First-principles data

* C$_{4}$H$_{7}$BrINS$_{2}$ [Cc, monoclinic]: r2SCAN+rVV10 mean Bader basin volume (C) 8.7 Å³, mean Bader basin volume (H) 5.9 Å³, mean Bader basin volume (N) 10.4 Å³, mean Bader basin volume (S) 26.4 Å³, mean Bader basin volume (I) 41.6 Å³, mean Bader basin volume (Br) 39.0 Å³
* Nb$_{6}$Si$_{5}$ [Ibam, orthorhombic]: DFT (r2SCAN) colour CIELAB (L*) 76, colour CIELAB (a*) -1, colour CIELAB (b*) -1, colour CIELAB (C*) 1
* zinc indium telluride [I-42m, tetragonal]: r2SCAN+rVV10 calculated least direct gap slope with log volume -1.62 eV, hydrostatic bulk modulus 32.4 GPa
* Ti$_{2}$VGe$_{2}$ [P4/mbm, tetragonal]: DFT (r2SCAN) log moment slope with log volume 5.16, hydrostatic bulk modulus 138 GPa
* (NH$_{4}$)$_{2}$AlB$_{5}$O$_{10}$·4H$_{2}$O [C222$_{1}$, orthorhombic]: DFT (r2SCAN) energy of formation -1.6 eV/atom
* AgTe$_{3}$ [I4/mmm, tetragonal]: r2SCAN+rVV10 wavelength (dip in reflectance) 570 nm, reflectance (dip in reflectance) 73 %
* Hg2TeBr3 [P21/c]: r2SCAN with spin–orbit coupling valence spin splitting 0.00 meV, valence spin splitting coefficient α 0.00 eV Å, conduction spin splitting 0.00 meV, conduction spin splitting coefficient α 0.00 eV Å
* Fr$_{2}$RbCmCl$_{6}$ [Fm-3m, cubic]: r2SCAN+rVV10 field gradient Vzz (Fr) 0.00 ×10²¹ V/m², field gradient Vzz (Rb) 0.00 ×10²¹ V/m², field gradient Vzz (Cm) 0.00 ×10²¹ V/m², field gradient Vzz (Cl) 1.43 ×10²¹ V/m², field gradient's asymmetry (Cl) 0.00, quadrupole coupling size (Cl) 2.83 MHz
* ZnHf$_{4}$N$_{2}$S [P-6m2, hexagonal]: hybrid DFT (HSE06) calculated band gap 0.0 eV
* Ag$_{2}$O(SO$_{4}$) [C2/m, monoclinic]: hybrid DFT (HSE06) calculated least direct gap 0.63 eV, calculated band gap with spin-orbit coupling 0.58 eV, calculated least direct gap with spin-orbit coupling 0.65 eV
* Ba$_{3}$Ag$_{2}$Ga$_{4}$ [C2/m, monoclinic]: DFT (r2SCAN) mean Bader charge (Ba) 1.24 e, mean Bader charge (Ag) -0.70 e, mean Bader charge (Ga) -0.58 e
* H$_{2}$SO$_{5}$ [Pbca, orthorhombic]: r2SCAN+rVV10 mean Bader basin volume (H) 1.4 Å³, mean Bader basin volume (S) 3.9 Å³, mean Bader basin volume (O) 15.0 Å³
* Ca5Ga6O14 [Cmc21]: r2SCAN shifted to the HSE06 gap refractive index at 589 nm (along a) 1.77, refractive index at 589 nm (along b) 1.77, refractive index at 589 nm (along c) 1.79
* Zr$_{2}$Al [Cmcm, orthorhombic]: DFT (r2SCAN) interband ε2 (0.5 eV) 69, interband ε2 (0.75 eV) 48, interband ε2 (1 eV) 40, interband ε2 (1.25 eV) 37, interband ε2 (1.5 eV) 30, interband ε2 (2 eV) 23
* Y$_{4}$AlSi$_{3}$ [Pmm2, orthorhombic]: DFT (r2SCAN) interband ε2 (3 eV) 13, interband ε2 (5 eV) 8.7
* Na$_{2}$LaYO$_{4}$ [P2/m, monoclinic]: r2SCAN shifted to the HSE06 gap onset of direct absorption at 1 per μm 5.79 eV, calculated onset above band gap 0.44 eV, onset of direct absorption at 10 per μm 6.13 eV, direct absorption at 589 nm 0.00 per μm, efficiency of an ideal solar cell 0.5 μm thick by direct absorption 0.0 %
* C$_{24}$H$_{28}$Cl$_{4}$N$_{4}$O$_{4}$Pt [P-1, triclinic]: r2SCAN+rVV10 nearest neighbours (Pt–Cl) 2.33 Å
* HfPd$_{4}$Zn$_{2}$Sn [P4/mmm, tetragonal]: DFT (r2SCAN) states at Fermi level with spin-orbit coupling 0.45 per eV per atom
* Zr$_{2}$NbPt [P4/mmm, tetragonal]: DFT (r2SCAN) plasma frequency 5.35 eV, rms Fermi velocity 5.31 ×10⁵ m/s, resistivity times mean free path 9.48 ×10⁻¹⁶ Ω m², lowest plasma frequency 4.46 eV, highest plasma frequency 5.74 eV, resistivity times mean free path along best axis 8.25 ×10⁻¹⁶ Ω m²
* PaSiO$_{4}$F [C2/m, monoclinic]: DFT (r2SCAN) distance to the next valence band 0.11 eV
* Sr$_{3}$Ni$_{2}$Sn$_{4}$ [C2/m, monoclinic]: DFT (r2SCAN) shear modulus 26.2 GPa, Young's modulus 67.0 GPa, Poisson ratio 0.28, density 5.96 g/cm³, hydrostatic bulk modulus 49.0 GPa, universal anisotropy index 0.61
* BaMg6Ga4 [P-6m2]: DFT (r2SCAN) shear modulus 33.4 GPa, Young's modulus 80.7 GPa, Poisson ratio 0.21, density 3.82 g/cm³, hydrostatic bulk modulus 45.9 GPa, universal anisotropy index 0.37
* Ta6Cu8Be15 [Fm-3m]: DFT (r2SCAN) states at the Fermi level per eV per atom of its element (Ta 5d) 0.48, states at the Fermi level per eV per atom of its element (Cu 3d) 0.084
* TaNiRuZn [F-43m, cubic]: DFT (r2SCAN) absorption of a small sphere in water (400 to 700 nm) 10 μm²/μm³, absorption of a small sphere in water (700 to 1350 nm) 4.8 μm²/μm³
* C6H4AgNO2 [P21/c]: r2SCAN+rVV10 electron density of states mass 6.1 m_e, effective density of conduction states at 300 K 3.7e+20 per cm³, distance to the next conduction band 0.00 eV, hole mass 4.0 m_e, hole density of states mass 4.7 m_e, effective density of valence states at 300 K 2.5e+20 per cm³
* Mn$_{3}$SiC [Cmcm, orthorhombic]: DFT (r2SCAN) elastic constant (C44) 115 GPa, elastic constant (C55) 110 GPa, elastic constant (C66) 145 GPa
* Zr$_{5}$GeSb$_{3}$ [P6$_{3}$/mcm, hexagonal]: DFT (r2SCAN) width of hyperbolic range 0.00 eV, mean interband ε2 from 800 to 2500 nm 43
* Ac4Co3FeO12 [P-1]: r2SCAN+U sizes of spin moments (with spin-orbit coupling, Fe) 3.86 μB, net spin moment (with spin-orbit coupling) 8.99 μB per formula unit
* CsKCa$_{2}$Bi$_{2}$ [P4mm, tetragonal]: hybrid DFT (HSE06) calculated band gap 1.5 eV
* NbMo$_{2}$B$_{4}$ [Immm, orthorhombic]: DFT (r2SCAN) interband ε2 (0.5 eV) 73, interband ε2 (0.75 eV) 77, interband ε2 (1 eV) 58, interband ε2 (1.25 eV) 45, interband ε2 (1.5 eV) 36, interband ε2 (2 eV) 19
* FeSi$_{3}$ [P2$_{1}$/m, monoclinic]: DFT (r2SCAN) states at the Fermi level per eV per atom of its element (Fe 3d) 0.17, states at the Fermi level per eV per atom of its element (Si 3p) 0.081
* SrBePF [P4/nmm, tetragonal]: DFT (r2SCAN) field gradient Vzz (Sr) -1.01 ×10²¹ V/m², field gradient's asymmetry (Sr) 0.00, quadrupole coupling size (Sr) 7.42 MHz, highest NQR line (Sr) 1.24 MHz, field gradient Vzz (Be) 0.018 ×10²¹ V/m², field gradient's asymmetry (Be) 0.00